Computed values

When KLiTiI$_{6}$ (P312) is calculated with r2SCAN+rVV10, the formation energy is -1.10 eV/atom.
When RbSCN (Pbcm) is measured, the formation enthalpy is -226 kJ/mol (298 K). We ran r2SCAN+rVV10 on RbSCN (Pnma) and found that its formation energy is -0.50 eV/atom.
We ran DFT (r2SCAN) on Sc$_{5}$GaSb$_{2}$ (I4/mcm) and found that its formation energy is -0.86 eV/atom.
When C14H30CuN8O2S2 (P-1) is calculated with r2SCAN+rVV10, the formation energy is -0.17 eV/atom.
When YSc$_{2}$MgPt$_{4}$ (R$\bar{3}$m) is calculated with DFT (r2SCAN), the formation energy is -1.18 eV/atom.
We ran DFT (r2SCAN) on Ag$_{3}$Pb$_{4}$F$_{12}$ (Im$\bar{3}$) and found that its formation energy is -1.99 eV/atom.
When La3Pt4Cu2 (C2/m) is calculated with DFT (r2SCAN), the formation energy is -0.93 eV/atom.
We ran DFT (r2SCAN) on Sc$_{3}$CrMn$_{8}$ (P1) and found that its formation energy is -0.05 eV/atom.
When Pu2TcH6 (Fm-3m) is calculated with DFT (r2SCAN), the formation energy is -0.51 eV/atom.
When PdC10N2H10Cl6 (P-1) is calculated with r2SCAN+rVV10, the formation energy is -0.26 eV/atom.
We ran DFT (r2SCAN) on CeCu2Si2 (I4/mmm) and found that its formation energy is -0.61 eV/atom.
We ran DFT (r2SCAN) on Nb$_{2}$ZnIn (I4/mmm) and found that its formation energy is -0.10 eV/atom.